DFT results

Cu on Hf's site in HfSiO4 (I41/amd) (charge 0, spin 3/2, about Cs symmetry, nucleus: O with 1 Si at 1.64 Å, 1 Cu at 2.02 Å and 1 Hf at 2.27 Å, 2.02 Å from the atom with the most spin) was studied in PBEsol on HSE06 geometries (remark: a lower, rearranged state exists; the ground state is unsure), where its a<sub>iso</sub>(¹⁷O) equals -21.8 MHz, its axial component of the ¹⁷O hyperfine tensor, (A∥ − A<sub>iso</sub>)/2 equals -6.24 MHz, its quadrupolar coupling constant χ of oxygen-17 equals 5.08 MHz and its atomic spin population (Voronoi partitioning) equals 0.145 electrons.

The Si<sub>Hf</sub>–Sn<sub>Hf</sub> center in m-hafnium oxide (charge -1, spin 1/2, about C1 symmetry, nucleus: O with 3 Hf at 2.14 to 2.27 Å and 1 Sn at 2.33 Å, 2.33 Å from the atom with the most spin) was studied in PBEsol on HSE06 geometries (remark: this charge is never the stable one), where its a<sub>iso</sub>(¹⁷O) equals -58.1 MHz, its axial component of the ¹⁷O hyperfine tensor, (A∥ − A<sub>iso</sub>)/2 equals -12.7 MHz, its quadrupolar coupling constant χ of oxygen-17 equals 1.13 MHz and its atomic spin population (Voronoi partitioning) equals 0.099 electrons.